Computed values

- reaction Ni(CO)* → Ni* + CO* on Ni-terminated δ-Ni2Si(100) (axes b < a < c) precovered with 5.7 CO per nm², 1.05 nm² cell: optB88-vdW//rev-vdW-DF2 (remark: the same calculation in rev-vdW-DF2 missed its lab check on clean surfaces' barriers; the surface itself rearranges; no saddle, and the path may rise further) energy of the proposed path's top above the adsorbed reactant 0.82 eV
- a-InGaZnO (In:Ga:Zn = 2:3:1), O atom (bonded to 3 In and 1 Ga; 3.16 Å from the defect) at an O vacancy (charge 0; the missing O was bonded to 1 In, 1 Ga and 1 Zn; nearest metals In at 1.8 Å, Ga at 2.0 Å, Zn at 2.2 Å, In at 3.3 Å and In at 3.5 Å): r2SCAN (remark: such values missed their lab check; a learned potential made the glass; includes a lasting rearrangement of the glass) quadrupole coupling C_Q of ¹⁷O 2.80 MHz, field-gradient asymmetry η 0.50